Within rev-vdW-DF2, an ordered monolayer of the sulfonic acid C6H6O3S (R-SO3H → RSO3* + H*, R = phenyl, H* on a surface anion) on bare Cu2O(111) surface (molecules packed at 3.23 per nm², 1 to a cell) (remark: this kind of calculation missed its lab check; such changes were mostly too negative; a non-stoichiometric surface may be more stable; includes a rearrangement of the surface) is found to have a work function shift ΔΦ on coating (vacuum-level step, excluding band bending) of -1.01 eV.
An ordered monolayer of the thiol C12H26S (R-SH → RS* + H*, R = dodecyl, H* on a surface anion) on bare rutile TiO2(110) (molecules packed at 5.23 per nm², 2 to a cell) was studied in BEEF-vdW on rev-vdW-DF2 geometries (remark: this kind of calculation missed its lab check; sensitive to the slab's thickness; such changes were mostly too negative; not every molecule is bonded to the surface; protons moved, so the layer isn't quite the equation's product), where its work function shift ΔΦ on coating (vacuum-level step, excluding band bending) equals -0.82 eV.
An ordered monolayer of the thiol C12H26S (R-SH → RS* + H*, R = dodecyl, H* on a surface anion) on bare α-Al2O3(0001) slab (molecules packed at 5.11 per nm², 1 to a cell) was studied in r²SCAN+rVV10 on rev-vdW-DF2 geometries (remark: this kind of calculation missed its lab check; such changes were mostly too negative), where its work function shift ΔΦ on coating (vacuum-level step, excluding band bending) equals 0.78 eV.
An ordered monolayer of the phosphonic acid C12H27O3P (R-PO(OH)2 → RPO3H* + ½ H2, R = dodecyl) on bare Mo(110) (4.77 molecules per nm², 1 per cell) was studied in r²SCAN+rVV10 on rev-vdW-DF2 geometries (remark: this kind of calculation missed its lab check; such changes were mostly too negative), where its WF shift vs. uncoated substrate equals -2.84 eV.
An ordered monolayer of the thiol C11H24OS (R-SH → RS* + ½ H2, R = 11-hydroxyundecyl) on bare Co(0001) (4.76 molecules per nm², 1 per cell) was studied in rev-vdW-DF2 (remark: this kind of calculation missed its lab check; such changes were mostly too negative), where its WF shift vs. uncoated substrate equals -2.58 eV.
An ordered monolayer of the silanetriol C4H12O3Si (O-H* + R-Si(OH)3 → O-Si(OH)2R* + H2O, R = butyl) on β-Si3N4(0001) with 6.0 OH and 6.0 NH per nm² (4 molecules per nm², 2 per cell) was studied in optB88-vdW on rev-vdW-DF2 geometries (remark: this kind of calculation missed its lab check; such changes were mostly too negative; the silanes aren't cross-linked), where its work function shift ΔΦ on coating (vacuum-level step, excluding band bending) equals -1.65 eV.
An ordered monolayer of the alkyne C6H10 (R-C≡CH → RCC* + ½ H2, R = butyl) on Cu(111) (clean surface) (molecules packed at 4.55 per nm², 1 to a cell) was studied in BEEF-vdW on rev-vdW-DF2 geometries (remark: this kind of calculation missed its lab check; such changes were mostly too negative), where its WF shift vs. uncoated substrate equals -1.88 eV.
An ordered monolayer of the phosphonic acid C6H7O3P (R-PO(OH)2 → RPO3H* + H*, R = phenyl, H* on a surface anion) on clean (001) surface of monoclinic WO3 (molecules packed at 1.84 per nm², 1 to a cell) was studied in BEEF-vdW on rev-vdW-DF2 geometries (remark: this kind of calculation missed its lab check; such changes were mostly too negative; protons moved, so the layer isn't quite the equation's product), where its work function shift ΔΦ on coating (vacuum-level step, excluding band bending) equals -1.25 eV.
An ordered monolayer of the phosphonic acid C8H19O3P (R-PO(OH)2 → RPO3H* + ½ H2, R = octyl) on Ir(111) (clean surface) (molecules packed at 3.93 per nm², 1 to a cell) was studied in rev-vdW-DF2 (remark: this kind of calculation missed its lab check; such changes were mostly too negative), where its WF shift vs. uncoated substrate equals -2.08 eV.
Within r²SCAN+rVV10 on rev-vdW-DF2 geometries, an ordered monolayer of the sulfonic acid C8H18O3S (R-SO3H → RSO3* + ½ H2, R = octyl) on Ru(0001) (clean surface) (molecules packed at 4.54 per nm², 2 to a cell) (remark: this kind of calculation missed its lab check; such changes were mostly too negative) is found to have a WF shift vs. uncoated substrate of -3.02 eV.
Within optB88-vdW on rev-vdW-DF2 geometries, an ordered monolayer of the silanetriol C11H26O4Si (O-H* + R-Si(OH)3 → O-Si(OH)2R* + H2O, R = 11-hydroxyundecyl) on silanol-terminated alpha-quartz SiO2(0001) (9.7 OH nm⁻², all geminal) (molecules packed at 3.25 per nm², 2 to a cell) (remark: this kind of calculation missed its lab check; such changes were mostly too negative; the silanes aren't cross-linked; includes a rearrangement of the surface) is found to have a work function shift ΔΦ on coating (vacuum-level step, excluding band bending) of -0.45 eV.
Within rev-vdW-DF2, an ordered monolayer of the amine C10H6F17N (R-NH2 → RNH2*, R = 1H,1H,2H,2H-perfluorodecyl) on bare monoclinic HfO2(-111) (3.44 molecules per nm², 3 per cell) (remark: this kind of calculation missed its lab check; such changes were mostly too negative) is found to have a work function shift ΔΦ on coating (vacuum-level step, excluding band bending) of -1.28 eV.
An ordered monolayer of the thiol C8H18S (R-SH → RS* + H*, R = octyl, H* on a surface anion) on bare rutile SnO2(110) (molecules packed at 2.33 per nm², 1 to a cell) was studied in optB88-vdW on rev-vdW-DF2 geometries (remark: this kind of calculation missed its lab check; sensitive to the slab's thickness; such changes were mostly too negative), where its work function shift ΔΦ on coating (vacuum-level step, excluding band bending) equals -1.36 eV.
Within rev-vdW-DF2, an ordered monolayer of the thiol C12H26S (R-SH → RS* + ½ H2, R = dodecyl) on Ag(111) (clean surface) (molecules packed at 3.97 per nm², 2 to a cell) (remark: this kind of calculation missed its lab check; without the metal adatoms that real thiolates bind; such changes were mostly too negative) is found to have a WF shift vs. uncoated substrate of -0.76 eV.
Within rev-vdW-DF2, an ordered monolayer of the thiol C12H10S (R-SH → RS* + ½ H2, R = biphenyl-4-yl) on Pt(111) (clean surface) (molecules packed at 3.75 per nm², 1 to a cell) (remark: this kind of calculation missed its lab check; such changes were mostly too negative) is found to have a WF shift vs. uncoated substrate of -2.00 eV.
An ordered monolayer of the thiol C11H25NS (R-SH → RS* + ½ H2, R = 11-aminoundecyl) on bare Au(111) (3.92 molecules per nm², 2 per cell) was studied in BEEF-vdW on rev-vdW-DF2 geometries (remark: this kind of calculation missed its lab check; without the metal adatoms that real thiolates bind; such changes were mostly too negative; without the herringbone reconstruction), where its WF shift vs. uncoated substrate equals -0.93 eV.
An ordered monolayer of the amine C12H27N (R-NH2 → RNH2*, R = dodecyl) on clean (-111) surface of monoclinic ZrO2 (molecules packed at 4.51 per nm², 2 to a cell) was studied in rev-vdW-DF2 (remark: this kind of calculation missed its lab check; such changes were mostly too negative), where its work function shift ΔΦ on coating (vacuum-level step, excluding band bending) equals -2.38 eV.
Within r²SCAN+rVV10 on rev-vdW-DF2 geometries, an ordered monolayer of the alkene C8H7F9 (Si-H* + R-CH=CH2 → Si-CH2CH2R*, R = 1H,1H,2H,2H-perfluorohexyl) on (2×1) phase of H on Si(100) with all dimers doubly occupied (one H per dimer atom) (molecules packed at 3.38 per nm², 2 to a cell) (remark: this kind of calculation missed its lab check; such changes were mostly too negative) is found to have a work function shift ΔΦ on coating (vacuum-level step, excluding band bending) of 0.60 eV.
Within optB88-vdW on rev-vdW-DF2 geometries, an ordered monolayer of the thiol C2H6S (R-SH → RS* + ½ H2, R = ethyl) on Ta(110) (clean surface) (molecules packed at 3.72 per nm², 2 to a cell) (remark: this kind of calculation missed its lab check; such changes were mostly too negative; noisy by about 0.05 eV) is found to have a WF shift vs. uncoated substrate of -2.09 eV.
An ordered monolayer of the thiol C11H24OS (R-SH → RS* + ½ H2, R = 11-hydroxyundecyl) on bare W(110) (4.04 molecules per nm², 2 per cell) was studied in r²SCAN+rVV10 on rev-vdW-DF2 geometries (remark: this kind of calculation missed its lab check; such changes were mostly too negative), where its WF shift vs. uncoated substrate equals -1.83 eV.
Within BEEF-vdW on rev-vdW-DF2 geometries, an ordered monolayer of the aminosilane C22H49NSi (O-H* + R-SiMe2(NMe2) → O-SiMe2R* + HNMe2, R = octadecyl) on 4H-SiC(0001), with one OH on each top Si atom (molecules packed at 3.05 per nm², 1 to a cell) (remark: this kind of calculation missed its lab check; on the hexagonally stacked one of this polytype's two terraces; such changes were mostly too negative) is found to have a work function shift ΔΦ on coating (vacuum-level step, excluding band bending) of -0.42 eV.
An ordered monolayer of the phosphonic acid C4H11O3P (R-PO(OH)2 → RPO3H* + ½ H2, R = butyl) on bare TiN(100) surface (molecules packed at 4.48 per nm², 2 to a cell) was studied in optB88-vdW on rev-vdW-DF2 geometries (remark: this kind of calculation missed its lab check; such changes were mostly too negative; noisy by about 0.05 eV), where its WF shift vs. uncoated substrate equals 0.42 eV.
Within rev-vdW-DF2, an ordered monolayer of the alkene C13H26 (Ge-H* + R-CH=CH2 → Ge-CH2CH2R*, R = undecyl) on (2×1) phase of H on Ge(100) with all dimers doubly occupied (one H per dimer atom) (molecules packed at 3.13 per nm², 1 to a cell) (remark: this kind of calculation missed its lab check; such changes were mostly too negative) is found to have a work function shift ΔΦ on coating (vacuum-level step, excluding band bending) of -0.59 eV.